PBEsol gives tetragonal Al$_2$CuRu (P4/mmm, no. 123) (biaxial ε$_∥$ = -2%, (100) plane) a wavenumber of the lowest-lying optical phonon at the Brillouin zone centre (negative if imaginary) of 153.8 1/cm.

PET-OMat-S (machine-learned potential) gives cubic O$_4$Ru$_3$ (Fd$\bar{3}$m, no. 227) a wavenumber of the lowest-lying optical phonon at the Brillouin zone centre (negative if imaginary) of -80.36 1/cm.

SevenNet-0 (machine-learned potential) predicts that monoclinic BC$_3$FeSc$_3$ (Cm, no. 8) has a wavenumber of the lowest-lying optical phonon at the Brillouin zone centre (negative if imaginary) of 150.6 1/cm.

MACE-MPA-0+D3(BJ) (machine-learned potential) gives orthorhombic B$_3$GaN$_2$P$_2$ (Imm2, no. 44) (biaxial ε$_∥$ = +0.8%, (010) plane) (remark: doubtful: it relaxed to a cell whose proportions differ from the given one's by over 8%) a wavenumber of the lowest-lying optical phonon at the Brillouin zone centre (negative if imaginary) of -220.8 1/cm.

PBE gives orthorhombic AsGaInP (Pmm2, no. 25) a wavenumber of the lowest-lying optical phonon at the Brillouin zone centre (negative if imaginary) of 66.43 1/cm.

PET-OMat-S+D3(BJ) (machine-learned potential) predicts that rhombohedral GaInSeTe (R3m, no. 160) has a wavenumber of the lowest-lying optical phonon at the Brillouin zone centre (negative if imaginary) of 39.07 1/cm.

r²SCAN predicts that a 2D sheet of gallium monoselenide (ε$_{biax}$ = +2% in plane) has a wavenumber of the lowest-lying optical phonon at the Brillouin zone centre (negative if imaginary) of 56.06 1/cm.

MACE-MPA-0 (machine-learned potential) gives CaSrRu2O6 (Fm-3m) a wavenumber of the lowest-lying optical phonon at the Brillouin zone centre (negative if imaginary) of -230.0 1/cm.

PET-OMat-S (machine-learned potential) predicts that monoclinic Au$_{10}$BiIn (C2, no. 5) has a wavenumber of the lowest-lying optical phonon at the Brillouin zone centre (negative if imaginary) of 25.69 1/cm.

PET-OMat-S (machine-learned potential) predicts that Hf3Si4Ge7 (Cm) has a wavenumber of the lowest-lying optical phonon at the Brillouin zone centre (negative if imaginary) of -45.78 1/cm.

PET-OMat-S (machine-learned potential) gives Os2B3C (Pmn21) a wavenumber of the lowest-lying optical phonon at the Brillouin zone centre (negative if imaginary) of -95.64 1/cm.

CHGNet 0.3.0 (machine-learned potential) gives trigonal Al$_2$Si$_2$Sr (P$\bar{3}$m1, no. 164) (-1% [0001] uniaxial strain) a wavenumber of the lowest-lying optical phonon at the Brillouin zone centre (negative if imaginary) of 79.07 1/cm.

PET-OMat-S (machine-learned potential) gives zinc-blende boron monophosphide (+2.25% biaxial (001) strain at constant perpendicular cell length) a wavenumber of the lowest-lying optical phonon at the Brillouin zone centre (negative if imaginary) of 765.2 1/cm.

MACE-MPA-0 (machine-learned potential) gives CdNbSb2 (P3m1) a wavenumber of the lowest-lying optical phonon at the Brillouin zone centre (negative if imaginary) of 25.24 1/cm.

MACE-MPA-0 (machine-learned potential) predicts that MgLaAlO4 (I4mm) has a wavenumber of the lowest-lying optical phonon at the Brillouin zone centre (negative if imaginary) of -263.4 1/cm.

PBE+D3(BJ) gives 3R-MoSSe (R3m) (+3% uniaxial strain along [11-20]) a wavenumber of the lowest-lying optical phonon at the Brillouin zone centre (negative if imaginary) of 203.3 1/cm.

WC predicts that cubic MoRuV$_2$ (Fm$\bar{3}$m, no. 225) (1.5 GPa) has a wavenumber of the lowest-lying optical phonon at the Brillouin zone centre (negative if imaginary) of 203.3 1/cm.

PET-OMat-S (machine-learned potential) predicts that 4H-Si (P63/mmc) has a wavenumber of the lowest-lying optical phonon at the Brillouin zone centre (negative if imaginary) of 97.99 1/cm.

PBEsol gives hexagonal Mg$_3$SeTe$_2$ (P$\bar{6}$m2, no. 187) a wavenumber of the lowest-lying optical phonon at the Brillouin zone centre (negative if imaginary) of 16.24 1/cm.

rev-vdW-DF2 predicts that MoReS2Te2 (P-6m2) has a wavenumber of the lowest-lying optical phonon at the Brillouin zone centre (negative if imaginary) of 24.87 1/cm.

r²SCAN+D3(BJ) predicts that hexagonal MoS$_2$Se$_2$W (P$\bar{6}$m2, no. 187) (+1% biaxial (0001) strain at constant perpendicular cell length) has a wavenumber of the lowest-lying optical phonon at the Brillouin zone centre (negative if imaginary) of 27.15 1/cm.

r²SCAN predicts that tetragonal NbPSi (P4/nmm, no. 129) has a wavenumber of the lowest-lying optical phonon at the Brillouin zone centre (negative if imaginary) of 107.2 1/cm.

r²SCAN+rVV10 gives tetragonal plumbous oxide a wavenumber of the lowest-lying optical phonon at the Brillouin zone centre (negative if imaginary) of 90.59 1/cm.

MACE-MPA-0 (machine-learned potential) gives a 2D sheet of GaInSe$_2$ (ε$_{biax}$ = +1% in plane) a wavenumber of the lowest-lying optical phonon at the Brillouin zone centre (negative if imaginary) of 48.92 1/cm.